Computed values

InTe [P-6m2, hexagonal], ultrathin sheet, 1-layer
functional: HSE06@PBE
ionization energy: 5.8 eV

Al2O3 [R3m], Zn substituting for Al (5-fold site), 1 in 14
functional: GGA-PBE
substitution energy: 6.0 eV